DFT results

compound & space group & system & functional & D(E) averaged from about 0.4 eV below to about 0.4 eV above E$_F$ [states/eV per atom] \\
\hline
Ti$_{10}$Si$_7$ & P$\bar{3}$1m & $\mathrm{As_{Si}}$ (12-fold site), 1 in every 14 substituted & HSE06 & 0.452 \\
Ta$_2$Si (ditantalum silicide) & I4/mcm & $\mathrm{Ir_{Si}}$, 1 in every 8 substituted & BEEF-vdW & 0.604 \\